Calculated properties

formula, space group, system, functional, result
CoAgAl, "I4mm, No. 107", "(1 0 0) face, 7.3 Å slab", PBE, density of states within about 0.2 eV of the Fermi energy 1.034 states/eV per atom
In3P2As, Imm2, -, GFN1-xTB (tight binding), volume 27 Å^3/atom